Calculated properties

PW6B95-D3(BJ)//ωB97X-D3(BJ) gives the gas-phase ligand exchange TaH(CH3)2Cl2 + BH3 → TaH2(CH3)Cl2 + BH2CH3 (remark: not checked against measurements) an enthalpy change at 298 K from the separated reactants to the singlet activated complex of step 2 of 2 of -119.7 kJ/mol. rev-vdW-DF2 predicts that the band of the symmetric C-H stretch of CH3 bonded to N (5 modes per cell) at the reacting site after the step Zr-O-H* + Hf(NMe2)4 → Zr-O-Hf(NMe2)3* + HNMe2 (earlier: ZrCl4 binds at O-H and loses Cl as HCl, then H2O replaces the grafted group's Cl with OH, releasing HCl (three times)) on α-cristobalite SiO2(101) with 4.9 single silanols per nm² (1.6 nm² cell) (remark: such values missed their lab check in r2SCAN+rVV10; the product may have lower forms) has an intensity-weighted band centre (harmonic) of 2858 1/cm. HSE06//r2SCAN+rVV10 gives amorphous Si2N2O with 1.7 NH2, 3.4 OH and 3.4 NH per nm², after adsorbing 5.1 HF per nm² (cell area 1.18 nm²) (remark: a rebuilt layer, which a real surface needn't reach; one patch of a glass that a learned potential made; the starting surface has a lower form) an E_v of the slab's upper half relative to E_vac of -6.67 eV and a lowest unoccupied eigenvalue of the upper half of the slab, aligned to the vacuum level of -0.91 eV. r2SCAN on HSE06 geometries predicts that F_O-Si_La in A-type lanthanum oxide (charge +1, spin 1/2, on the O site with 6 La at a mean 2.73 Å, about C1 symmetry, nucleus: La with 7 O at 2.40 to 2.86 Å, 3.8 Å from the atom with the most spin) (remark: this charge is never the stable one; the cell is far too small for this state) has an atomic spin population (Voronoi partitioning) of 0.127 electrons. hybrid DFT (HSE06) predicts that C on Si's site with added H near the SiO2/4H-SiC(11-20) interface (2.3 Å deep in the 4H-SiC, measured from interface 1) (remark: one site in one model; its depth differs with its charge; not checked against measurements) has a binding energy (bound if positive) versus interstitial H at a depth of 6.8 Å in 4H-SiC, Fermi energy at the VBM of 4H-SiC of 1.61 eV. HSE06 (relaxed in HSE06) gives oxygen interstitial in melt-quenched amorphous InGaZnO4 (270 K/ps) (at a site where it rests at charge 0 as a peroxide ion, with O bonded to Zn at 2.00 Å, In at 2.09 Å, and O bonded to In at 2.12 Å, Zn at 2.27 Å, Zn at 2.32 Å) (remark: a learned potential made the glass; not checked against measurements, and a related check on crystals missed; one site in one model; includes a lasting rearrangement of the glass) a (−/2−) thermodynamic transition level below the conduction band edge of 1.17 eV, a (0/2−) thermodynamic transition level above the valence band edge of 1.03 eV and a (−/2−) thermodynamic transition level above the valence band edge of 1.17 eV. r2SCAN+rVV10 gives the reaction Ti-O + HBr → Ti-Br + H-O of one molecule with one Ti-O bond in non-crystalline TiO2 (for one representative 1.74 Å Ti–O bond, attacked Ti coordinated by 6 O, leaving O by 2 Ti, Ti–O–Ti angle 165°) (remark: this method missed its lab check on reaction energies; a learned potential made the glass; other bonds change too; the search is unsure in glasses with a metal; the molecule splits at another bond first; the attacked bond doesn't fully break) a reaction energy relative to the gas-phase molecule and the pristine glass (negative = exothermic) of 1.62 eV. r2SCAN on r2SCAN+rVV10 geometries predicts that an N atom (in C9H17HfN2; bonded to 2 C and Hf, and to Al of the surface; one of 2 alike) of reacted HfCp(NMe2)3 (split into C9H17HfN2 (on Al and N) and C2H6N (on Al)) on bare AlN (10-10) substrate (0.59 nm⁻² coverage) (remark: other products may be lower) has a Q_Bader of N (ground state) of -1.44 e, a q_Bader(N) with the core hole (hole charge included) of -1.28 e, a Bader electrons gained by the adsorbate upon core-hole creation (overestimates the charge transfer) of 0.22 and a highest minus lowest initial-state N 1s core-level shift (CLS) among like atoms of 0.05 eV. harmonic transition-state theory on r2SCAN+rVV10//rev-vdW-DF2 predicts that the reaction cyclo[CH2CH2CH2CH2CH]* → cyclo[CH2CH2CH2CHCH]* + H* on Cu(111) (remark: the same calculation in rev-vdW-DF2 missed its lab check on barriers) has a log10(k_1/s⁻¹), forward step, T = 200 °C of 9.4, a log10(k_1/s⁻¹), forward step, T = 300 °C of 10.0, a log10(k_1/s⁻¹), forward step, T = 400 °C of 10.5 and a log10 of the site-normalized backward rate constant in s⁻¹ at unit coverages, 300 °C of 6.4. HSE06 on r2SCAN geometries gives a Ga atom (bonded to 5 O; 3.10 Å from the defect) at interstitial H (charge +1; as a hydroxyl; nearest metals Ga at 2.6 Å, Ga at 2.6 Å, Ga at 2.7 Å, Ga at 3.1 Å and In at 3.3 Å) in amorphous InGaO_x (In/Ga = 1/2) (remark: such values missed their lab check; a learned potential made the glass; includes a lasting rearrangement of the glass) a ⁷¹Ga QCC (C_Q) of -12.0 MHz. r2SCAN on r2SCAN+rVV10 geometries gives a free-standing (010) film of 6 cation layers cut from non-polar orthorhombic (Pbcn) HfO2 (indexed on a 4.9 × 5.7 × 5.2 Å cell, with 1 H2O taken up on each face per 25 Å² cell) (remark: not checked against measurements; it may have no barrier to the lower form; sensitive to the arrangement of H; only metastable) a magnitude of the vacuum-level offset between the two faces of 0.00 eV. DFT (r2SCAN) predicts that the 12 O atoms (those within 4 Å of the defect) at an O vacancy (charge +2; the missing O was bonded to 1 In and 3 Zn; nearest metals Zn at 2.0 Å, Zn at 2.2 Å, Zn at 2.5 Å, In at 2.6 Å and In at 3.3 Å) in amorphous InZnO_x (In/Zn = 1/5) (remark: not checked against measurements; a learned potential made the glass; without the cell's charged background, about 0.2 eV higher per unit of positive charge) has a mean initial-state ΔE_B(O 1s) relative to the same atoms with no defect of 0.32 eV. r2SCAN on r2SCAN+rVV10 geometries predicts that a t-Hf0.5Zr0.5O2 (101) slab in vacuum (P42/nmc, 6 cation layers) ((hkl) relative to a 3.6 Å × 3.6 Å × 5.2 Å cell, planes alternately Hf and Zr, adsorbate-free, 1 Ca on Hf sites with 1 V_O per 45 Å² cell, dopants one cation layer below the surface) (remark: the same calculation in r2SCAN+rVV10 missed its lab check; the doped film is only metastable; the doped film is only metastable with the dopants in the middle; includes a rearrangement of a face with the dopants in the middle) has a segregation energy of Ca from the film's middle, negative if favorable of -0.843 eV per Ca. r2SCAN+rVV10 predicts that a lone chromium (Cr) atom on free-standing pristine monolayer 1H-MoS2, lattice stretched 6% in both in-plane directions (remark: this method missed its lab check) has an adsorption energy at the most stable site, relative to the isolated atom (positive = bound) of 2.19 eV, a saddle-point energy for permeation relative to the free atom of -1.14 eV, a most favourable site energy per Cr atom relative to bulk Cr of 1.55 eV and an E_TS for penetration vs. bulk Cr of 2.61 eV. PBEsol ΔSCF on r2SCAN+rVV10 geometries gives an N atom (in H3N2; bonded to H and N, and to 2 W of the surface) of the adsorbed product of the step N2H4 → NHNH2* + H* (N2H4 dissociates at a bond to H) on bare W(110) (coverage 0.88 per nm²) (remark: its lab check passed, but had no case like this; the product may have lower forms) a N 1s core-level binding energy relative to E_F (calibrated against one experimental peak) of 399.67 eV. HSE06 (partly with r2SCAN force constants) + T-matrix and Boltzmann transport gives Y on Si's site in 3C-SiC (space group F-43m) (neutral, 1 unpaired electron, 1e20 defects/cm³) (remark: the same calculation in r2SCAN missed its lab check; leaves out scattering by the defect's spin or reorientation; may not be converged in the phonon mesh; from a small supercell, whose images affect the defect strongly) a κ_lat at 300 K with the defects modeled as pure mass disorder of 246 W/(m·K) and a κ_lat at 300 K with the defect modeled as a pure force-constant perturbation of 224 W/(m·K). harmonic transition-state theory on RPBE//rev-vdW-DF2 predicts that SiH2I2* dissociation to SiH2I* and I* on CH3CH(CH3)O-precovered (4.4 nm⁻²), Si-terminated C54-TiSi2(111) (A = 1.36 nm²) (remark: the surface itself rearranges; the layer rearranges into a higher form than its reference, and a lower one may exist; the layer has a lower arrangement that the search missed; counts from the reactant's rearranged layer; the top may be too high, as its layer is in a higher form than the reactant's; the search may have missed a lower arrangement of the layer; getting through the layer probably has a higher barrier; no saddle, and the path may rise further) has a log10 of the site-normalized backward rate constant in s⁻¹ at unit coverages, 300 °C of 9.5. r2SCAN+rVV10 with HSE06 band edges predicts that the point defect Bi_Se in antimonselite (antimony selenide) (Wyckoff position 4c, coordinated by 3 Sb at an average distance of 2.87 Å, most favourable growth conditions, Δμ_Bi = -0.37 eV and Δμ_Se = -0.48 eV relative to the elemental phases) (remark: not checked against measurements) has an E_f(q = -1, E_F = E_VBM) of 2.04 eV. hybrid DFT (HSE06) predicts that a V_Si defect in the near-interface region of SiO2-on-Si0.5Ge0.5(001) with Si0.5Ge0.5 pseudomorphically strained to Si (Si0.5Ge0.5 side of interface 1, d = 2.2 Å, NN = 2 Ge + 2 Si) (remark: one site in one model; not converged with the cell's size; this method missed its lab check) has a thermodynamic charge-state transition energy (0/-1) from the valence band top of Si0.5Ge0.5 of 0.31 eV, an E_c − E(0/-1), Si0.5Ge0.5 of 0.43 eV, an E_t − E_v (0/-1), a-SiO2 of 4.29 eV and an E_C − E_t (0/-1, a-SiO2) of 3.18 eV. LAK on r2SCAN geometries gives an O atom (bonded to 3 In and 1 Zn at 2.05 to 2.19 Å) in amorphous In-Ga-Zn oxide (In:Ga:Zn = 2:1:1) (defect-free, quenched sample 8) (remark: such values missed their lab check; a learned potential made the glass) a NQCC C_Q for ¹⁷O of 2.63 MHz. rev-vdW-DF2 predicts that the reaction SiCH3* → CH3* + Si* on Si-terminated TaSi2(10-12) precovered with 11.8 Si per nm² (A = 1.53 nm²) (remark: the barrier may be too high, as the path starts above the reactants' lowest state) has a C-Si bond length in the transition state (breaking bond) of 2.25 angstrom, an imaginary frequency of the transition state (magnitude, rigid slab) of 268 1/cm, a net Bader charge of the adsorbate at the transition state of -0.16 e and a ZPE difference between transition state and initial state of -0.07 eV. LAK on r2SCAN geometries gives a Ga atom (bonded to 5 O at 1.82 to 2.14 Å) in amorphous multicomponent oxide with In, Ga and Zn cations in a mole ratio of 1:4:1 (pristine, quenched model 5) (remark: such values missed their lab check; a learned potential made the glass) a ⁷¹Ga QCC (C_Q) of -13.7 MHz. LAK on r2SCAN geometries gives F_O-doped TiO2 anatase (I41/amd) at 3.12% O-site occupancy (1.8×10^21 cm^-3) (periodic dopants in charge state q = 0, undoped lattice parameters from r2SCAN, w/o SOC) (remark: the same calculation in HSE06 missed its lab check) a Fermi energy measured from the top of the valence band of 3.301 eV, a m*_e,opt of 1.20 mₑ and a Drude plasma frequency of 1.45 eV. spin-polarized r2SCAN+rVV10 on geometries relaxed without spin gives a ferroelectric o-phase (Pca21) Hf0.5Zr0.5O2 (001) layer between two grounded W (110) contacts (8 cation planes thick, ordered alloy, bcc W strained to fit the film, abrupt single-domain model, polarization counted from cubic fluorite, with Mo in place of all the outermost cations and 1 O added for each outermost cation at its top interface, at the bottom electrode) (remark: the same calculation in r2SCAN+rVV10 missed its lab check; sensitive to spin; includes any change in the interface's bonding) a Φ_n(P away from electrode) − Φ_n(P toward electrode) of -0.46 eV. DFT (r2SCAN) gives an O atom (bonded to 3 In and 1 Ga; 3.16 Å from the defect) at an O vacancy (charge 0; the missing O was bonded to 1 In and 2 Ga; nearest metals Ga at 1.5 Å, Ga at 1.8 Å, In at 2.9 Å, In at 2.9 Å and Zn at 3.2 Å) in amorphous multicomponent oxide with In, Ga and Zn cations in a mole ratio of 1:2:1 (remark: not checked against measurements; a learned potential made the glass; with the core hole its sign may differ) a ΔE_B(O 1s, initial state) with respect to the pristine-film O average of 0.07 eV and an initial-state oxygen 1s core-electron binding energy minus that of the same atom without the defect of 0.07 eV. HSE06-D3(BJ)//r2SCAN+rVV10 with a ωB97M-V cluster correction predicts that the etch step (*Ge)SiH(OH)2 + HF(g) → *GeH + SiHF(OH)2(g) (HF breaking the last Si-Ge back bond) on Ge(111) with a monolayer of H (one on each outermost Ge atom) (in-plane cell area of 1.25 nm²) (remark: r2SCAN+rVV10 missed its lab check on barriers) has an activation energy E_a with respect to the adsorbed reactant state of 1.63 eV, a relative TS energy (separated reactants = 0) of 1.20 eV and a backward barrier from the surface-bound products of 2.62 eV. r2SCAN+rVV10 gives a single Co adatom on Ru(0001) with Ga in a quarter of its top layer (remark: not checked against measurements; the slab's magnetism may be an artefact; the added element's arrangement is assumed) a hopping barrier along the easiest diffusion direction of 0.381 eV. DD-PBE0 on HSE06 geometries predicts that the point defect Ir_Ga in GaN (gallium nitride) (charge +1, spin 1/2, about Cs symmetry, nucleus: Ga with 4 N at 1.94 to 1.98 Å, 3.26 Å from the atom with the most spin, mean of 2 alike) has a ⁶⁹Ga quadrupolar coupling constant C_Q of 11.2 MHz and an atomic spin population (Voronoi partitioning) of 0.005 electrons. HISS gives Pt_Si-O_i in Si (silicon) (spin-polarized, total moment 1 μB at charge state +1 and 0 μB at charge state 0) (remark: such barriers missed their lab check, and real ones can be far lower) an activation barrier for capture of an electron at charge +1, Marcus model of 2.01 eV and a Marcus hole-capture barrier, q = 0 of 0.00 eV. hybrid DFT (HSE06) predicts that the point defect Na_In in InP (indium phosphide) (spin-polarized, total moment 1 μB at charge state -1 and 0 μB at charge state -2) (remark: such energies were too low in their lab check) has a vertical luminescence energy for conduction-band electron capture, initial defect charge -1 of 0.50 eV and a vertical hole photoionization energy of the defect in charge state -1 of 0.85 eV. DFT (r2SCAN) predicts that Ru on Zn's site in MgZnO2 (space group Pmc21) (an ordered alloy) has a Bader charge of the Ru atom in charge state +3 of 1.97 e, a Bader charge of the Ru atom in charge state +2 of 1.67 e and a Bader charge of the Ru atom in charge state 0 of 1.07 e. RPBE ΔSCF on r2SCAN+rVV10 geometries gives an N atom (in C8H27HfN4; bonded to H, 2 C and Hf; donating an H bond to O; one of 3 alike) of reacted Hf(NMe2)4 (turned into C8H27HfN4 (with H3 from the slab, on O)) on O-terminated TiN(111) (1 ML of O on the sites of the next N layer, with H on one third of the O atoms) (0.62 nm⁻² coverage) (remark: its lab check passed, but had no case like this; an idealized termination; other products may be lower; the hole is probably overscreened in this small cell) a N 1s core-level binding energy relative to E_F (calibrated against one experimental peak) of 400.96 eV and a nitrogen 1s core-electron binding energy shift (ΔCEBE) from the same level in the substrate of 3.74 eV.